Calculated properties

Formula	Symmetry	Theory	Result
O4ScTa	Pnc2	DFT-r2SCAN	shear modulus 79.3 GPa; Young's modulus E 208 GPa; Poisson's coefficient ν 0.31; D_calc 6.89 g/cm³; bulk modulus of elasticity 185 GPa; AU 0.35
Al4Ga3Ti2	C2/m	DFT-r2SCAN	unscreened Drude plasma energy 3.38 eV; minimum principal-axis bare plasma energy ħω_p,min 3.13 eV; lowest plasmon frequency 16.17 eV; solar energy absorption of an opaque layer 42 %; visible light transmittance of a 10 nm film 13 %; spectral width of the hyperbolic regime 0.00 eV
Ba2ZnAl4Si3	P-4m2	DFT-r2SCAN	spectral width of the hyperbolic regime 0.15 eV; average interband dielectric loss factor ε″ over the 800–2500 nm band 29
O6SbScSr2	I4/m	DFT-HSE06	calculated bandgap energy 5.65 eV
Hf2Zn3	Cmcm	DFT-r2SCAN	volume per atom 17.2 Å³/atom
HfNbSi	I4/mmm	DFT-r2SCAN	volume per atom 17.7 Å³/atom
Br5Cs2HgLi	Cmc21	r²SCAN+rVV10	formation energy relative to the convex hull 29 meV per atom; atomization energy per atom 2.73 eV atom⁻¹; D_calc 4.53 g/cm³; SOC-corrected formation energy -1.471 eV atom⁻¹
PrRb3Tb2Te6	C2/m	r²SCAN+rVV10	E_f -1.66 eV atom⁻¹